Relaxed structures from a DFT study of these cases:
- atomic H on the Si/Ti-terminated C54-TiSi2(131) surface; axes a < b < c, 1.4 H atoms/nm²
- subsurface interstitial H under the Si/Ti-terminated C54-TiSi2(131) surface; axes a < b < c, 1.4 H atoms/nm²
- inward diffusion of H at the Si/Ti-terminated C54-TiSi2(131) surface; axes a < b < c, 1.4 H atoms/nm²
- outward diffusion of H at the Si/Ti-terminated C54-TiSi2(131) surface; axes a < b < c, 1.4 H atoms/nm²
- the transition state for diffusion of H into the Si/Ti-terminated C54-TiSi2(131) surface; axes a < b < c, 1.4 H atoms/nm²

They can include metastable forms, forms that only their symmetry keeps from distorting, and reference structures, such as a clean host or a free molecule. Many lattices were held, and may come from another functional. Learned potentials proposed many of the starting structures, and made any amorphous part.

A slab (1 H, 40 Si and 20 Ti atoms), relaxed in rev-vdW-DF2 with the first 18 atoms held:
61
Lattice="8.3057 0 0 -4.139 8.8658 0 0 0 23.3" pbc="T T F"
Si -1.577 3.965 5.5
Si 1.216 3.954 5.54
Ti 3.972 3.96 5.52
Ti -2.25 8.393 5.52
Si 0.507 8.398 5.5
Si 3.299 8.387 5.54
Si 0.493 1.588 6.075
Si 3.285 1.577 6.115
Ti 6.042 1.582 6.095
Ti -0.18 6.015 6.095
Si 2.576 6.021 6.075
Si 5.368 6.01 6.115
Ti -0.194 3.316 7.821
Si 2.562 3.321 7.801
Si 5.355 3.31 7.841
Si -0.868 7.743 7.841
Ti 1.889 7.749 7.821
Si 4.646 7.754 7.801
Si 4.608 0.958 8.322
Si -1.614 5.389 8.322
Ti 1.866 0.94 8.366
Si 7.422 0.931 8.384
Si 1.202 5.363 8.383
Ti 3.949 5.374 8.363
Si 1.185 2.662 10.135
Ti 3.949 2.672 10.105
Si 6.708 2.669 10.096
Ti -2.274 7.106 10.1
Si 0.48 7.098 10.093
Si 3.27 7.097 10.125
Si 0.473 0.307 10.678
Si 3.249 0.296 10.681
Ti 6.007 0.296 10.678
Ti -0.212 4.725 10.681
Si 2.547 4.737 10.657
Si 5.341 4.731 10.686
Ti -0.217 2.04 12.446
Si 2.546 2.025 12.385
Si 5.331 2.022 12.435
Si -0.874 6.436 12.447
Ti 1.876 6.444 12.43
Si 4.631 6.472 12.376
Si 0.462 8.518 12.907
Si 1.217 4.046 13.038
Si -1.646 4.091 12.956
Ti 3.919 4.099 12.951
Ti -2.276 8.518 13.049
Si 3.261 8.506 12.979
Si 1.235 1.435 14.74
Ti 3.939 1.378 14.662
Si 6.569 1.451 14.655
Si 0.416 5.825 14.656
Si 3.284 5.783 14.738
Ti -2.291 5.862 14.676
Si 4.422 7.963 15.086
Ti -0.273 3.439 15.238
Ti 1.821 7.879 15.173
Si 2.547 3.479 15.28
Si 5.243 3.537 15.271
Si -0.818 7.876 15.251
H -1.785 7.006 16.237

A slab (1 H, 40 Si and 20 Ti atoms), relaxed in rev-vdW-DF2 with the first 18 atoms held:
61
Lattice="8.3057 0 0 -4.139 8.8658 0 0 0 23.3" pbc="T T F"
Si -1.577 3.965 5.5
Si 1.216 3.954 5.54
Ti 3.972 3.96 5.52
Ti -2.25 8.393 5.52
Si 0.507 8.398 5.5
Si 3.299 8.387 5.54
Si 0.493 1.588 6.075
Si 3.285 1.577 6.115
Ti 6.042 1.582 6.095
Ti -0.18 6.015 6.095
Si 2.576 6.021 6.075
Si 5.368 6.01 6.115
Ti -0.194 3.316 7.821
Si 2.562 3.321 7.801
Si 5.355 3.31 7.841
Si -0.868 7.743 7.841
Ti 1.889 7.749 7.821
Si 4.646 7.754 7.801
Si 4.609 0.955 8.325
Si -1.614 5.392 8.321
Ti 1.863 0.94 8.367
Si 7.424 0.929 8.387
Si 1.197 5.366 8.376
Ti 3.948 5.373 8.362
Si 1.173 2.659 10.131
Ti 3.949 2.67 10.105
Si 6.706 2.664 10.098
Ti -2.266 7.107 10.11
Si 0.488 7.099 10.094
Si 3.278 7.091 10.138
Si 2.537 4.73 10.638
Si 0.467 0.303 10.684
Si 3.257 0.296 10.684
Ti 6.016 0.289 10.69
Ti -0.219 4.728 10.672
Si 5.339 4.729 10.678
Si 2.536 2.029 12.381
Si -0.889 6.435 12.448
Ti 1.907 6.455 12.415
Si 4.647 6.467 12.403
Ti -0.222 2.031 12.462
Si 5.33 2.006 12.453
Si -1.665 4.088 12.927
Ti 3.899 4.095 12.905
Si 1.2 4.063 12.998
Ti -2.281 8.538 12.997
Si 0.462 8.49 12.956
Si 3.313 8.492 13.083
Ti 3.909 1.369 14.643
Si 0.453 5.887 14.562
Si 6.565 1.435 14.674
Si 3.354 5.794 14.746
Si 1.192 1.416 14.759
Ti -2.19 5.743 14.776
Ti -0.353 3.528 15.212
Si 2.514 3.494 15.218
Si 5.107 3.493 15.235
Ti 1.858 7.863 15.233
Si -3.671 7.891 15.256
Si -0.912 7.922 15.298
H -1.098 4.991 16.147

A slab (1 H, 40 Si and 20 Ti atoms), relaxed in rev-vdW-DF2 with the first 18 atoms held:
61
Lattice="8.3057 0 0 -4.139 8.8658 0 0 0 23.3" pbc="T T F"
Si -1.577 3.965 5.5
Si 1.216 3.954 5.54
Ti 3.972 3.96 5.52
Ti -2.25 8.393 5.52
Si 0.507 8.398 5.5
Si 3.299 8.387 5.54
Si 0.493 1.588 6.075
Si 3.285 1.577 6.115
Ti 6.042 1.582 6.095
Ti -0.18 6.015 6.095
Si 2.576 6.021 6.075
Si 5.368 6.01 6.115
Ti -0.194 3.316 7.821
Si 2.562 3.321 7.801
Si 5.355 3.31 7.841
Si -0.868 7.743 7.841
Ti 1.889 7.749 7.821
Si 4.646 7.754 7.801
Si 4.607 0.958 8.324
Si -1.614 5.389 8.322
Ti 1.864 0.94 8.361
Si 7.422 0.93 8.385
Si 1.202 5.362 8.382
Ti 3.948 5.374 8.37
Si 1.186 2.661 10.131
Ti 3.947 2.673 10.11
Si 6.706 2.668 10.085
Ti -2.273 7.105 10.104
Si 0.49 7.098 10.097
Si 3.277 7.095 10.146
Si 0.472 0.302 10.672
Si 3.258 0.295 10.686
Ti 6.007 0.298 10.675
Ti -0.212 4.725 10.675
Si 2.542 4.743 10.662
Si 5.337 4.732 10.683
Ti -0.223 2.032 12.412
Si 2.541 2.032 12.376
Si 5.328 2.012 12.443
Si -0.871 6.442 12.449
Si 4.629 6.483 12.376
Ti 1.889 6.457 12.465
Si -1.633 4.065 12.93
Si 0.441 8.512 12.926
Si 1.207 4.047 13.026
Ti 3.93 4.104 12.964
Si 3.26 8.525 13.018
Ti -2.297 8.527 13.058
Ti -2.265 5.78 14.619
Si 1.161 1.45 14.667
Ti 3.918 1.382 14.668
Si 6.602 1.4 14.702
Si 0.394 5.811 14.679
Si 3.327 5.821 14.78
Ti -0.295 3.435 15.225
Si 2.54 3.501 15.248
Si -0.836 7.88 15.209
Ti 1.783 7.864 15.187
Si 5.242 3.492 15.255
Si 4.565 7.891 15.299
H -3.496 8.069 16.786

A slab (1 H, 40 Si and 20 Ti atoms), relaxed in rev-vdW-DF2 with the first 18 atoms held:
61
Lattice="8.3057 0 0 -4.139 8.8658 0 0 0 23.3" pbc="T T F"
Si -1.577 3.965 5.5
Si 1.216 3.954 5.54
Ti 3.972 3.96 5.52
Ti -2.25 8.393 5.52
Si 0.507 8.398 5.5
Si 3.299 8.387 5.54
Si 0.493 1.588 6.075
Si 3.285 1.577 6.115
Ti 6.042 1.582 6.095
Ti -0.18 6.015 6.095
Si 2.576 6.021 6.075
Si 5.368 6.01 6.115
Ti -0.194 3.316 7.821
Si 2.562 3.321 7.801
Si 5.355 3.31 7.841
Si -0.868 7.743 7.841
Ti 1.889 7.749 7.821
Si 4.646 7.754 7.801
Si 4.61 0.956 8.322
Si -1.614 5.389 8.323
Ti 1.863 0.94 8.365
Si 7.422 0.929 8.382
Si 1.202 5.361 8.382
Ti 3.949 5.373 8.368
Si 1.181 2.663 10.132
Ti 3.95 2.679 10.099
Si 6.71 2.665 10.092
Ti -2.272 7.104 10.106
Si 0.486 7.093 10.088
Si 3.27 7.093 10.137
Si 0.461 0.304 10.668
Si 3.24 0.312 10.655
Ti 6.011 0.291 10.693
Ti -0.214 4.724 10.684
Si 2.544 4.737 10.672
Si 5.34 4.73 10.692
Si 2.53 2.05 12.365
Si 5.34 2.033 12.422
Ti 1.872 6.46 12.448
Si 4.631 6.467 12.389
Ti -0.204 2.016 12.457
Si -0.902 6.407 12.467
Si 0.371 8.496 12.812
Si -1.632 4.051 12.958
Ti 3.932 4.092 12.972
Ti -2.287 8.531 12.966
Si 1.216 4.062 13.059
Si 3.305 8.483 13.051
H 5.354 0.358 14.277
Ti 3.909 1.372 14.61
Si 1.259 1.4 14.746
Ti -2.283 5.786 14.673
Si 3.325 5.825 14.717
Si 0.348 5.881 14.657
Si 6.721 1.406 14.843
Ti -0.235 3.456 15.235
Si 5.276 3.442 15.26
Si 2.536 3.485 15.27
Ti 1.836 7.848 15.267
Si -3.666 7.908 15.275
Si -1.011 7.931 15.313

A slab (1 H, 40 Si and 20 Ti atoms), relaxed in rev-vdW-DF2 with the first 18 atoms held:
61
Lattice="8.3057 0 0 -4.139 8.8658 0 0 0 23.3" pbc="T T F"
Si -1.577 3.965 5.5
Si 1.216 3.954 5.54
Ti 3.972 3.96 5.52
Ti -2.25 8.393 5.52
Si 0.507 8.398 5.5
Si 3.299 8.387 5.54
Si 0.493 1.588 6.075
Si 3.285 1.577 6.115
Ti 6.042 1.582 6.095
Ti -0.18 6.015 6.095
Si 2.576 6.021 6.075
Si 5.368 6.01 6.115
Ti -0.194 3.316 7.821
Si 2.562 3.321 7.801
Si 5.355 3.31 7.841
Si -0.868 7.743 7.841
Ti 1.889 7.749 7.821
Si 4.646 7.754 7.801
Si 4.607 0.956 8.324
Si -1.614 5.39 8.325
Ti 1.865 0.943 8.367
Si 7.422 0.93 8.38
Si 1.2 5.364 8.389
Ti 3.947 5.372 8.367
Si 1.194 2.661 10.143
Ti 3.949 2.675 10.103
Si 6.71 2.663 10.091
Ti -2.273 7.106 10.107
Si 0.484 7.101 10.088
Si 3.265 7.097 10.132
Si 0.46 0.311 10.651
Si 3.253 0.304 10.694
Ti 6.008 0.295 10.683
Ti -0.214 4.725 10.688
Si 2.555 4.735 10.677
Si 5.349 4.721 10.683
Si 4.637 6.466 12.335
Ti -0.219 2.022 12.43
Si 2.546 2.061 12.398
Ti 1.862 6.465 12.419
Si 5.341 2.017 12.457
Si -0.876 6.439 12.46
Ti -2.289 8.526 12.938
Si 0.445 8.511 12.933
Si -1.634 4.076 12.952
Si 1.151 4.077 13.018
Si 3.293 8.488 13.031
Ti 3.915 4.112 13.083
Si 1.234 1.402 14.647
Si 3.381 6.082 14.599
Ti 3.954 1.372 14.657
Si 6.623 1.412 14.696
H 2.864 4.396 14.678
Ti -2.291 5.835 14.661
Si 0.392 5.847 14.717
Ti -0.246 3.437 15.247
Si 5.383 3.482 15.244
Si -0.96 7.936 15.24
Ti 1.795 7.9 15.236
Si -3.591 8.006 15.332
Si 2.408 3.127 15.765

A slab (1 H, 40 Si and 20 Ti atoms), relaxed in rev-vdW-DF2 with the first 18 atoms held:
61
Lattice="8.3057 0 0 -4.139 8.8658 0 0 0 23.3" pbc="T T F"
Si -1.577 3.965 5.5
Si 1.216 3.954 5.54
Ti 3.972 3.96 5.52
Ti -2.25 8.393 5.52
Si 0.507 8.398 5.5
Si 3.299 8.387 5.54
Si 0.493 1.588 6.075
Si 3.285 1.577 6.115
Ti 6.042 1.582 6.095
Ti -0.18 6.015 6.095
Si 2.576 6.021 6.075
Si 5.368 6.01 6.115
Ti -0.194 3.316 7.821
Si 2.562 3.321 7.801
Si 5.355 3.31 7.841
Si -0.868 7.743 7.841
Ti 1.889 7.749 7.821
Si 4.646 7.754 7.801
Si 4.605 0.956 8.32
Si -1.613 5.388 8.318
Ti 1.862 0.94 8.368
Si 7.426 0.927 8.375
Si 1.2 5.363 8.385
Ti 3.946 5.376 8.37
Si 1.185 2.665 10.133
Ti 3.95 2.671 10.109
Si 6.715 2.673 10.075
Ti -2.269 7.098 10.1
Si 0.487 7.096 10.098
Si 3.27 7.101 10.151
Si 0.481 0.299 10.65
Si 3.248 0.294 10.691
Ti 5.995 0.303 10.668
Ti -0.213 4.725 10.683
Si 2.539 4.738 10.672
Si 5.343 4.724 10.679
H 6.678 0.821 12.32
Si 4.639 6.462 12.346
Si 2.523 2.046 12.388
Si 5.238 2.026 12.446
Ti -0.203 1.986 12.466
Si -0.889 6.42 12.456
Ti 1.886 6.454 12.465
Si -1.651 4.035 12.944
Si 0.417 8.479 12.946
Ti 3.914 4.113 12.966
Ti -2.3 8.528 12.973
Si 1.2 4.063 13.067
Si 3.416 8.399 13.258
Ti -2.28 5.793 14.649
Ti 3.944 1.374 14.652
Si 0.351 5.853 14.684
Si 1.242 1.386 14.771
Si 6.562 1.442 14.794
Si 3.336 5.836 14.755
Ti -0.275 3.438 15.236
Ti 1.8 7.869 15.227
Si 2.545 3.484 15.256
Si 5.221 3.508 15.288
Si -0.979 7.937 15.26
Si -3.628 7.887 15.411

A slab (1 H, 40 Si and 20 Ti atoms), relaxed in rev-vdW-DF2 with the first 18 atoms held:
61
Lattice="8.3057 0 0 -4.139 8.8658 0 0 0 23.3" pbc="T T F"
Si -1.577 3.965 5.5
Si 1.216 3.954 5.54
Ti 3.972 3.96 5.52
Ti -2.25 8.393 5.52
Si 0.507 8.398 5.5
Si 3.299 8.387 5.54
Si 0.493 1.588 6.075
Si 3.285 1.577 6.115
Ti 6.042 1.582 6.095
Ti -0.18 6.015 6.095
Si 2.576 6.021 6.075
Si 5.368 6.01 6.115
Ti -0.194 3.316 7.821
Si 2.562 3.321 7.801
Si 5.355 3.31 7.841
Si -0.868 7.743 7.841
Ti 1.889 7.749 7.821
Si 4.646 7.754 7.801
Si 4.608 0.957 8.326
Si -1.621 5.392 8.32
Ti 1.869 0.931 8.358
Si 7.423 0.928 8.383
Si 1.201 5.366 8.375
Ti 3.946 5.373 8.373
Si 1.211 2.664 10.063
Ti 3.943 2.674 10.114
Si 6.686 2.66 10.091
Ti -2.276 7.108 10.11
Si 0.492 7.095 10.103
Si 3.275 7.106 10.135
Si 0.466 0.326 10.671
Si 3.264 0.29 10.685
Ti 6.011 0.29 10.685
Ti -0.225 4.726 10.662
Si 5.337 4.732 10.695
Si 2.563 4.762 10.665
H 0.652 3.503 11.742
Si 2.59 2.007 12.405
Si 4.628 6.468 12.392
Si 5.347 1.996 12.462
Ti -0.189 2.052 12.475
Si -0.873 6.424 12.461
Ti 1.882 6.449 12.477
Si 0.451 8.497 12.949
Si -1.672 4.076 12.965
Ti 3.921 4.094 12.981
Ti -2.29 8.524 12.964
Si 3.298 8.489 13.05
Si 1.33 4.049 13.306
Ti 3.966 1.366 14.675
Si 6.598 1.417 14.688
Ti -2.292 5.829 14.67
Si 0.318 5.878 14.691
Si 1.281 1.395 14.765
Si 3.321 5.818 14.78
Ti -0.268 3.435 15.249
Si -3.69 7.941 15.247
Ti 1.809 7.868 15.229
Si 5.265 3.511 15.26
Si -1.014 7.963 15.303
Si 2.581 3.442 15.429

A slab (1 H, 40 Si and 20 Ti atoms), relaxed in rev-vdW-DF2 with the first 18 atoms held:
61
Lattice="8.3057 0 0 -4.139 8.8658 0 0 0 23.3" pbc="T T F"
Si -1.577 3.965 5.5
Si 1.216 3.954 5.54
Ti 3.972 3.96 5.52
Ti -2.25 8.393 5.52
Si 0.507 8.398 5.5
Si 3.299 8.387 5.54
Si 0.493 1.588 6.075
Si 3.285 1.577 6.115
Ti 6.042 1.582 6.095
Ti -0.18 6.015 6.095
Si 2.576 6.021 6.075
Si 5.368 6.01 6.115
Ti -0.194 3.316 7.821
Si 2.562 3.321 7.801
Si 5.355 3.31 7.841
Si -0.868 7.743 7.841
Ti 1.889 7.749 7.821
Si 4.646 7.754 7.801
Si 4.614 0.965 8.304
Si -1.613 5.388 8.326
Ti 1.863 0.939 8.375
Si 7.422 0.929 8.387
Si 1.204 5.358 8.374
Ti 3.948 5.372 8.371
Si 1.18 2.665 10.14
Ti 3.96 2.691 10.102
Si 6.709 2.661 10.102
Ti -2.276 7.116 10.1
Si 0.51 7.077 10.073
Si 3.265 7.087 10.14
Si 3.288 0.343 10.599
Si 0.435 0.307 10.671
Ti 6.004 0.283 10.692
Ti -0.211 4.72 10.698
Si 2.542 4.734 10.676
Si 5.35 4.738 10.706
H -1.364 7.728 11.589
Si 2.547 2.012 12.377
Si 4.601 6.452 12.409
Ti -0.206 2.014 12.464
Si 5.334 1.993 12.456
Ti 1.87 6.446 12.466
Si -0.794 6.339 12.602
Si -1.665 4.036 12.95
Ti 3.919 4.077 12.968
Ti -2.289 8.495 12.966
Si 0.494 8.504 12.997
Si 1.215 4.042 13.083
Si 3.293 8.486 13.076
Si 1.252 1.38 14.739
Ti 3.941 1.369 14.67
Si 6.577 1.41 14.689
Ti -2.271 5.8 14.663
Si 0.386 5.834 14.803
Si 3.335 5.814 14.753
Ti -0.275 3.41 15.238
Si 2.538 3.473 15.276
Si 5.231 3.504 15.28
Si -3.67 7.906 15.278
Si -0.981 7.929 15.304
Ti 1.832 7.86 15.263

A slab (1 H, 40 Si and 20 Ti atoms), relaxed in rev-vdW-DF2 with the first 18 atoms held:
61
Lattice="8.3057 0 0 -4.139 8.8658 0 0 0 23.3" pbc="T T F"
Si -1.577 3.965 5.5
Si 1.216 3.954 5.54
Ti 3.972 3.96 5.52
Ti -2.25 8.393 5.52
Si 0.507 8.398 5.5
Si 3.299 8.387 5.54
Si 0.493 1.588 6.075
Si 3.285 1.577 6.115
Ti 6.042 1.582 6.095
Ti -0.18 6.015 6.095
Si 2.576 6.021 6.075
Si 5.368 6.01 6.115
Ti -0.194 3.316 7.821
Si 2.562 3.321 7.801
Si 5.355 3.31 7.841
Si -0.868 7.743 7.841
Ti 1.889 7.749 7.821
Si 4.646 7.754 7.801
Si 4.607 0.957 8.323
Si -1.615 5.39 8.325
Ti 1.865 0.941 8.364
Si 7.422 0.931 8.381
Si 1.2 5.365 8.386
Ti 3.95 5.372 8.367
Si 1.188 2.661 10.132
Ti 3.95 2.674 10.102
Si 6.706 2.669 10.098
Ti -2.276 7.105 10.107
Si 0.48 7.105 10.091
Si 3.264 7.096 10.131
Si 0.462 0.304 10.655
Si 3.252 0.303 10.689
Ti 6.008 0.297 10.685
Ti -0.21 4.728 10.685
Si 2.556 4.733 10.678
Si 5.334 4.73 10.688
Ti -0.201 2.019 12.426
Si 2.55 2.057 12.387
Si -0.889 6.445 12.448
Ti 1.852 6.473 12.412
Si 4.627 6.468 12.385
Si 5.347 2.016 12.458
Si -1.615 4.064 12.932
Si 0.431 8.519 12.948
Si 1.2 4.069 13.042
Ti -2.297 8.537 12.953
Si 3.287 8.485 13.021
Ti 3.944 4.109 13.065
Si 6.632 1.401 14.649
Ti -2.286 5.805 14.643
Si 1.214 1.366 14.723
Ti 3.94 1.409 14.663
Si 0.331 5.883 14.665
Si 3.116 5.897 14.704
H 4.565 4.741 14.899
Ti -0.253 3.442 15.216
Ti 1.765 7.909 15.246
Si 4.602 7.91 15.245
Si 2.428 3.462 15.25
Si -0.999 7.961 15.278
Si 5.44 3.37 15.457

A slab (1 H, 40 Si and 20 Ti atoms), relaxed in rev-vdW-DF2 with the first 18 atoms held:
61
Lattice="8.3057 0 0 -4.139 8.8658 0 0 0 23.3" pbc="T T F"
Si -1.577 3.965 5.5
Si 1.216 3.954 5.54
Ti 3.972 3.96 5.52
Ti -2.25 8.393 5.52
Si 0.507 8.398 5.5
Si 3.299 8.387 5.54
Si 0.493 1.588 6.075
Si 3.285 1.577 6.115
Ti 6.042 1.582 6.095
Ti -0.18 6.015 6.095
Si 2.576 6.021 6.075
Si 5.368 6.01 6.115
Ti -0.194 3.316 7.821
Si 2.562 3.321 7.801
Si 5.355 3.31 7.841
Si -0.868 7.743 7.841
Ti 1.889 7.749 7.821
Si 4.646 7.754 7.801
Si 4.608 0.956 8.326
Si -1.613 5.388 8.325
Ti 1.864 0.94 8.368
Si 7.422 0.931 8.382
Si 1.201 5.362 8.385
Ti 3.946 5.372 8.367
Si 1.185 2.659 10.141
Ti 3.952 2.675 10.11
Si 6.71 2.664 10.095
Ti -2.273 7.108 10.105
Si 0.485 7.096 10.094
Si 3.267 7.094 10.129
Si 0.46 0.304 10.669
Si 3.258 0.297 10.689
Ti 6.009 0.29 10.683
Ti -0.213 4.721 10.686
Si 2.545 4.735 10.672
Si 5.345 4.733 10.686
Ti -0.211 2.022 12.445
Si 2.544 2.048 12.387
Si -0.876 6.44 12.447
Ti 1.875 6.452 12.444
Si 4.624 6.471 12.386
Si 5.344 1.998 12.455
Si -1.638 4.071 12.934
Si 0.444 8.507 12.942
Ti 3.937 4.1 12.961
Ti -2.292 8.53 12.951
Si 3.279 8.494 13.039
Si 1.225 4.054 13.111
Si 1.219 1.367 14.711
Ti 3.928 1.379 14.661
Si 6.575 1.411 14.696
Ti -2.294 5.807 14.651
Si 0.336 5.875 14.652
Si 3.251 5.777 14.783
Ti -0.267 3.424 15.231
Ti 1.802 7.864 15.223
Si 4.606 7.902 15.213
Si 5.269 3.495 15.251
Si -1.006 7.944 15.292
Si 2.514 3.42 15.361
H 1.299 3.674 16.422

A slab (1 H, 40 Si and 20 Ti atoms), relaxed in rev-vdW-DF2 with the first 18 atoms held:
61
Lattice="8.3057 0 0 -4.139 8.8658 0 0 0 23.3" pbc="T T F"
Si -1.577 3.965 5.5
Si 1.216 3.954 5.54
Ti 3.972 3.96 5.52
Ti -2.25 8.393 5.52
Si 0.507 8.398 5.5
Si 3.299 8.387 5.54
Si 0.493 1.588 6.075
Si 3.285 1.577 6.115
Ti 6.042 1.582 6.095
Ti -0.18 6.015 6.095
Si 2.576 6.021 6.075
Si 5.368 6.01 6.115
Ti -0.194 3.316 7.821
Si 2.562 3.321 7.801
Si 5.355 3.31 7.841
Si -0.868 7.743 7.841
Ti 1.889 7.749 7.821
Si 4.646 7.754 7.801
Si 4.608 0.955 8.318
Si -1.613 5.389 8.328
Ti 1.862 0.941 8.361
Si 7.42 0.931 8.382
Si 1.2 5.363 8.382
Ti 3.95 5.374 8.367
Si 1.185 2.663 10.133
Ti 3.954 2.675 10.094
Si 6.701 2.669 10.087
Ti -2.277 7.106 10.109
Si 0.488 7.091 10.102
Si 3.267 7.093 10.138
Si 0.455 0.302 10.657
Si 3.256 0.294 10.661
Ti 6.006 0.293 10.68
Ti -0.214 4.725 10.694
Si 2.546 4.735 10.671
Si 5.338 4.731 10.697
Si 2.634 2.045 12.327
Ti -0.225 2.015 12.434
Si 4.627 6.481 12.392
Si 5.361 2.005 12.464
Ti 1.867 6.445 12.454
Si -0.895 6.45 12.465
Si 0.442 8.506 12.943
Si -1.631 4.069 12.958
Ti 3.939 4.1 12.98
Si 3.265 8.479 13.049
Ti -2.323 8.572 12.987
Si 1.21 4.038 13.065
H 1.166 1.348 13.492
Ti 3.963 1.372 14.67
Si 6.605 1.399 14.711
Ti -2.286 5.811 14.667
Si 0.349 5.839 14.652
Si 3.29 5.803 14.743
Si 1.357 1.275 15.224
Ti -0.25 3.416 15.248
Si 2.523 3.453 15.248
Ti 1.788 7.851 15.237
Si 5.281 3.486 15.273
Si 4.565 7.884 15.269
Si -1.045 7.976 15.29

A slab (1 H, 40 Si and 20 Ti atoms), relaxed in rev-vdW-DF2 with the first 18 atoms held:
61
Lattice="8.3057 0 0 -4.139 8.8658 0 0 0 23.3" pbc="T T F"
Si -1.577 3.965 5.5
Si 1.216 3.954 5.54
Ti 3.972 3.96 5.52
Ti -2.25 8.393 5.52
Si 0.507 8.398 5.5
Si 3.299 8.387 5.54
Si 0.493 1.588 6.075
Si 3.285 1.577 6.115
Ti 6.042 1.582 6.095
Ti -0.18 6.015 6.095
Si 2.576 6.021 6.075
Si 5.368 6.01 6.115
Ti -0.194 3.316 7.821
Si 2.562 3.321 7.801
Si 5.355 3.31 7.841
Si -0.868 7.743 7.841
Ti 1.889 7.749 7.821
Si 4.646 7.754 7.801
Si 4.606 0.956 8.326
Si -1.614 5.389 8.325
Ti 1.865 0.939 8.363
Si 7.424 0.931 8.384
Si 1.201 5.364 8.381
Ti 3.948 5.372 8.363
Si 1.184 2.661 10.129
Ti 3.946 2.673 10.108
Si 6.697 2.671 10.089
Ti -2.273 7.108 10.107
Si 0.483 7.1 10.097
Si 3.269 7.095 10.131
Si 0.465 0.302 10.669
Si 3.249 0.302 10.692
Ti 6.008 0.292 10.675
Ti -0.211 4.724 10.685
Si 2.546 4.738 10.664
Si 5.339 4.731 10.691
Ti -0.218 2.032 12.428
Si 2.547 2.03 12.415
Ti 1.879 6.462 12.444
Si 4.628 6.478 12.385
Si 5.35 1.995 12.453
Si -0.886 6.439 12.457
Ti 3.944 4.093 12.946
Si 0.443 8.504 12.923
Si -1.642 4.07 12.952
Si 1.228 4.07 13.021
Ti -2.294 8.528 12.983
Si 3.293 8.501 13.056
H 0.353 1.961 14.21
Ti 3.955 1.367 14.645
Si 6.523 1.406 14.738
Ti -2.283 5.82 14.67
Si 0.352 5.82 14.654
Si 3.307 5.802 14.709
Si 1.502 1.226 15.231
Ti -0.219 3.357 15.203
Si 2.57 3.472 15.227
Ti 1.806 7.844 15.222
Si 4.564 7.923 15.226
Si 5.251 3.497 15.274
Si -0.968 7.945 15.286

A slab (1 H, 40 Si and 20 Ti atoms), relaxed in rev-vdW-DF2 with the first 18 atoms held:
61
Lattice="8.3057 0 0 -4.139 8.8658 0 0 0 23.3" pbc="T T F"
Si -1.577 3.965 5.5
Si 1.216 3.954 5.54
Ti 3.972 3.96 5.52
Ti -2.25 8.393 5.52
Si 0.507 8.398 5.5
Si 3.299 8.387 5.54
Si 0.493 1.588 6.075
Si 3.285 1.577 6.115
Ti 6.042 1.582 6.095
Ti -0.18 6.015 6.095
Si 2.576 6.021 6.075
Si 5.368 6.01 6.115
Ti -0.194 3.316 7.821
Si 2.562 3.321 7.801
Si 5.355 3.31 7.841
Si -0.868 7.743 7.841
Ti 1.889 7.749 7.821
Si 4.646 7.754 7.801
Si 4.607 0.955 8.323
Si -1.614 5.388 8.326
Ti 1.863 0.94 8.366
Si 7.422 0.93 8.386
Si 1.2 5.364 8.385
Ti 3.946 5.374 8.36
Si 1.182 2.66 10.129
Ti 3.956 2.67 10.106
Si 6.711 2.669 10.096
Ti -2.273 7.109 10.104
Si 0.487 7.1 10.093
Si 3.272 7.094 10.13
Si 2.544 4.734 10.649
Si 0.462 0.306 10.682
Si 3.259 0.292 10.692
Ti 6.01 0.293 10.695
Ti -0.208 4.729 10.689
Si 5.345 4.732 10.696
Si 2.556 2.014 12.367
Si -0.913 6.46 12.422
Ti 1.89 6.451 12.425
Si 4.617 6.483 12.379
Ti -0.223 2.04 12.453
Si 5.332 2.014 12.453
Ti 3.917 4.097 12.942
Si 1.24 4.026 13.011
Si -1.63 4.104 12.962
Ti -2.296 8.525 12.991
Si 0.447 8.476 12.975
Si 3.283 8.503 13.075
H 0.872 5.561 13.739
Si 1.206 1.412 14.722
Ti 3.902 1.388 14.652
Si 6.53 1.44 14.677
Ti -2.302 5.825 14.672
Si 3.331 5.835 14.732
Si 2.496 3.52 15.227
Ti 1.812 7.887 15.246
Ti -0.336 3.418 15.253
Si 5.177 3.527 15.268
Si -0.983 7.944 15.314
Si 4.597 7.928 15.252
Si 0.227 5.895 15.439

A slab (1 H, 40 Si and 20 Ti atoms), relaxed in rev-vdW-DF2 with the first 18 atoms held:
61
Lattice="8.3057 0 0 -4.139 8.8658 0 0 0 23.3" pbc="T T F"
Si -1.577 3.965 5.5
Si 1.216 3.954 5.54
Ti 3.972 3.96 5.52
Ti -2.25 8.393 5.52
Si 0.507 8.398 5.5
Si 3.299 8.387 5.54
Si 0.493 1.588 6.075
Si 3.285 1.577 6.115
Ti 6.042 1.582 6.095
Ti -0.18 6.015 6.095
Si 2.576 6.021 6.075
Si 5.368 6.01 6.115
Ti -0.194 3.316 7.821
Si 2.562 3.321 7.801
Si 5.355 3.31 7.841
Si -0.868 7.743 7.841
Ti 1.889 7.749 7.821
Si 4.646 7.754 7.801
Si 4.606 0.956 8.325
Si -1.613 5.389 8.326
Ti 1.864 0.939 8.362
Si 7.421 0.932 8.382
Si 1.2 5.364 8.384
Ti 3.946 5.374 8.364
Si 1.18 2.66 10.128
Ti 3.952 2.672 10.106
Si 6.711 2.671 10.092
Ti -2.265 7.106 10.106
Si 0.485 7.105 10.091
Si 3.28 7.1 10.129
Si 0.468 0.3 10.672
Si 3.257 0.297 10.705
Ti 6.012 0.293 10.694
Ti -0.203 4.731 10.699
Si 2.544 4.731 10.655
Si 5.342 4.732 10.691
Ti -0.237 2.023 12.431
Si 2.504 2.049 12.384
Si -0.897 6.44 12.441
Ti 1.895 6.463 12.428
Si 4.628 6.472 12.386
Si 5.325 2.017 12.451
Ti 3.909 4.097 12.932
Si 0.422 8.5 12.941
Si -1.635 4.093 12.958
Ti -2.291 8.522 12.983
Si 1.171 4.052 13.066
Si 3.303 8.502 13.058
H 1.272 6.375 14.226
Si 1.193 1.425 14.695
Ti 3.907 1.396 14.656
Si 6.542 1.424 14.658
Ti -2.278 5.827 14.663
Si 3.424 5.797 14.801
Ti -0.33 3.439 15.24
Si 2.484 3.554 15.228
Ti 1.815 7.823 15.188
Si 5.185 3.54 15.253
Si -3.693 7.933 15.252
Si -1.002 7.963 15.34
Si 0.184 5.89 15.518
